rev-vdW-DF2 predicts that the reaction HCOOH* → HCOO* + H* on Ru(10-15) precovered with 0.6 cymene per nm² (1.69 nm² cell, cymene: p-cymene) (remark: this method missed its lab check on clean surfaces' barriers; the search may have missed a lower arrangement of the layer) has a reverse activation barrier from the separately adsorbed products of 1.76 eV.
HSE06 ΔSCF gives a Hf atom (bonded to 8 O at 2.04 to 2.66 Å; 4.7 Å from the defect's centre; 0.7 Å into the orthorhombic Hf0.5Zr0.5O2 from the interface) at an O vacancy with added H (charge +3; 1.4 Å into the amorphous SiO2 from the interface) in a stack of orthorhombic Hf0.5Zr0.5O2(100) on amorphous SiO2 (remark: atoms' shifts narrowly missed their lab check; one small model of the interface; the alloy is an ordered stand-in; includes a wider rearrangement of the stack; atoms move off their sites; the passivant doesn't stay bonded at the defect; the frozen core made Hf's shifts 21% too large in test molecules) a core-level Hf 4f binding-energy shift (relative to the same atom without the defect) of 1.15 eV.
DFT-r2SCAN gives H at an interstitial site (Hᵢ) in N₆Ta₅ [#193] (minimum-energy H site, 1 N in the coordination shell, with N dislodged from host lattice sites) (remark: the real crystal is probably full of vacancies, unlike this ideal one) a shortest H-N distance of 1.02 Å and a distance of H from the nearest ideal N site (a vacated one) of 1.72 Å.
DFT-r2SCAN predicts that an O atom (neighbours Ga at 1.83 Å (which has 4 O), In at 2.07 Å (6 O), In at 2.17 Å (4 O), In at 2.37 Å (6 O); 3.84 Å from the defect) at an O vacancy holding one H (charge -1; as H on metal; the missing O was bonded to 2 In and 2 Zn; nearest metals Zn at 1.7 Å, Zn at 2.0 Å, In at 2.3 Å, In at 2.4 Å and Ga at 3.5 Å) in amorphous indium gallium zinc oxide with an atomic ratio of In:Ga:Zn = 5:1:3 (remark: not checked against measurements; a learned potential made the glass; it may ionize in a larger cell; metals trap two of the electrons, and in HSE06 such forms are almost never as stable as charge +1; without the cell's charged background, about 0.2 eV higher per unit of positive charge; with the core hole its sign may differ) has an initial-state O 1s binding-energy shift (relative to its element's mean in the defect-free film) of -0.03 eV and an initial-state O 1s binding-energy shift (relative to the same atom without the defect) of -0.19 eV.
LAK ΔSCF on r2SCAN geometries gives a Zn atom (with a share of the trapped electrons; neighbours O at 1.96 and 2.02 Å; H at 1.76 Å; nearest metal Zn at 2.51 Å; 1.71 Å from the defect) at an O vacancy with one H 2.7 Å away (charge -1; as H on metal; the missing O was bonded to 4 Zn; the metals nearest to the vacant site are Zn at 1.6 Å, Zn at 1.7 Å, Zn at 1.7 Å, Zn at 2.8 Å and Zn at 3.1 Å) in amorphous indium zinc oxide with an atomic In:Zn ratio of 1:5 (remark: not checked against measurements; a learned potential made the glass; metals trap two of the electrons, and in HSE06 such forms are almost never as stable as charge +1; without the cell's charged background, about 0.2 eV higher per unit of positive charge) a core-level Zn 2p binding-energy shift (relative to its element's mean in the defect-free film) of 0.40 eV.
binary-encounter-Bethe (BEB) theory on Hartree-Fock orbitals with an ωB97M-V threshold gives gaseous Al(SiH3)Cl (name: chloro(silyl)aluminium) (remark: this method missed its lab check) a peak total electron-impact ionization cross section of 11.2 Å².
LAK ΔSCF on r2SCAN geometries predicts that an In atom (with a share of the trapped electrons; neighbours O at 2.09, 2.13 and 2.23 Å; nearest metal In at 2.83 Å; 3.17 Å from the defect) at interstitial H (charge -1; as a hydroxyl; nearest metals In at 2.8 Å, In at 2.9 Å, Ga at 2.9 Å, In at 3.0 Å and In at 3.1 Å) in amorphous indium gallium oxide with an atomic In:Ga ratio of 2:1 (remark: not checked against measurements; a learned potential made the glass; metals trap two of the electrons, and in HSE06 such forms are almost never as stable as charge +1; includes a lasting rearrangement of the glass; without the cell's charged background, about 0.2 eV higher per unit of positive charge) has a core-level In 3d binding-energy shift (relative to its element's mean in the defect-free film) of -0.49 eV.
rev-vdW-DF2 predicts that the band of the Si-N stretch of NH2 bonded to Si (the lower in wavenumber of 2 such; 2 modes per cell) at the reacting site after the step N-H* + SiMe3(NMe2) → N-SiMe3* + HNMe2 on amorphous Si3N4 with 4.3 NH2 and 4.3 NH per nm² (1.2 nm² cell) (remark: not checked against measurements; one small patch, and a learned potential made the glass; the product may have lower forms) has an infrared intensity (per cell, field normal to the surface) of 3.0 km/mol.
ωB97M-V//ωB97X-D3(BJ) predicts that the gas-phase reaction BBr₃ + HN(CH₃)₂ → BBr₂N(CH₃)₂ + HBr (remark: this method missed its lab check on activation energies) has an activation enthalpy at 298 K (from separated reactants, singlet path) of -29.0 kJ/mol.
PBEsol ΔSCF on r2SCAN geometries predicts that a Hf atom (bonded to 7 O at 1.97 to 2.34 Å; bonded to the added O; 2.8 Å into the monoclinic HfO2(010) from the electrode's outer plane) at interstitial O (3.8 Å into the monoclinic HfO2(010) from the electrode's outer plane) in a stack of sandwich of m-phase HfO₂(010) between molybdenum (110) slabs (oxygen content raised by 5.6 atoms per nm²) (remark: atoms' shifts narrowly missed their lab check; one small model of the interface; includes a wider rearrangement of the stack; atoms move off their sites; a final state screened by an electron from the metal, up to 1 eV under the poorly screened one; the shift's zero is unsure by a few tenths of an eV; the frozen core made Hf's shifts 21% too large in test molecules) has a core-level Hf 4f binding-energy shift (relative to the mean line 3 to 5.5 Å from the metal in the monoclinic HfO2(010) without the defect) of -0.36 eV, an initial-state part of the Hf 4f shift (relative to the mean line 3 to 5.5 Å from the metal in the monoclinic HfO2(010) without the defect) of -0.10 eV and a final-state (screening) part of the Hf 4f shift (relative to the mean line 3 to 5.5 Å from the metal in the monoclinic HfO2(010) without the defect) of -0.26 eV.
LAK on r2SCAN geometries predicts that CdSe:Cl (wurtzite, P6₃mc) with Cl replacing 1.39% of the Se atoms (2.4×10²⁰ cm⁻³) (without spin-orbit coupling, r2SCAN+rVV10 cell size and shape kept as before doping, periodically spaced neutral dopants) (remark: not checked against measurements) has a band velocity relative to the undoped band's (corrected for the array's band folding, at the Fermi surface) of 0.99, a spectral weight kept by the unfolded band (at the Fermi surface) of 97 %, a share of the band on Cl (at the Fermi surface) of 0.8 % and a share of the band on the replaced atom before doping (at the Fermi surface) of 0.7 %.
DFT-PBEsol gives Sn diffusion along the coincident-site Cu(111)/Si₃N₄(0001) heterointerface (β-Si₃N₄) (commensurate 9:1 interface supercell, rotated 0°, Si₃N₄ strained -0.3%/-0.3%) (remark: the same calculation in r2SCAN missed its lab check; an idealized interface; may depend on the cell's width) an activation energy in the easiest direction minus the bulk's of -0.03 eV and an activation energy in the easiest direction minus the bulk's, plus the segregation energy of -0.48 eV.
transition-state theory with Eckart tunneling on PBE0-D3(BJ)//ωB97X-D3(BJ) predicts that the gas-phase reaction WCl₃F₂ + HF → WCl₂F₃ + HCl (remark: the same calculation in ωB97M-V missed its lab check on rates; overstated, as the saddle lies below the reactants; strong spin-orbit coupling is left out) has a log10 of the rate constant in cm³ molecule⁻¹ s⁻¹ (100 °C, high-pressure limit) of -11.0, a log10 of the rate constant in cm³ molecule⁻¹ s⁻¹ (200 °C, high-pressure limit) of -11.5, a log10 of the rate constant in cm³ molecule⁻¹ s⁻¹ (300 °C, high-pressure limit) of -11.8 and a log10 of the rate constant in cm³ molecule⁻¹ s⁻¹ (400 °C, high-pressure limit) of -11.9.
r2SCAN+rVV10 gives a Ge DB backed by three Ge atoms near the Ge(001)/GeO₂ interface (0.9 Å into the Ge from interface 1, total charge 0, reaction: Ge-F + H2O → Ge-OH + HF) (remark: one path at one site in one model; HSE06 and r2SCAN have different tops; not checked against measurements) an energy of the transition state relative to the neutral passivated site alone and H2O in the gas of 0.37 eV.
PBEsol on HSE06 geometries gives a complex of a Sc-for-Hf substitution and a F-for-O substitution (ScHf–FO) in monoclinic hafnium oxide [#14] (charge -1, spin 1/2, on the O site with 3 Hf at a mean 2.08 Å, about C1 symmetry, nucleus: Hf with 6 O at 2.07 to 2.28 Å and 1 F at 2.19 Å, with the most spin) (remark: hardly checked against measurements for such a metal; the orbital term is left out, and may be large; the isotropic part lacks core polarization) an isotropic ¹⁷⁷Hf hyperfine coupling a of 3.51 MHz and an axial ¹⁷⁷Hf hyperfine coupling b (A∥ = a + 2b) of 6.24 MHz.
r2SCAN molecular dynamics gives one impact of a neutral 25 eV F atom on dimerized Si(100) (2×1) with a single F chemisorbed on every dimer atom (perpendicular incidence, path 1.31 Å from one Si lying 2.5 Å below the top and 0.63 Å from a second Si lying 3.9 Å below the top, slab temperature 0 K, depths referenced to the highest host atom, positive downward) (remark: one trajectory, not a mean) a kinetic energy of the slab (at 542.8 fs) of 2.51 eV.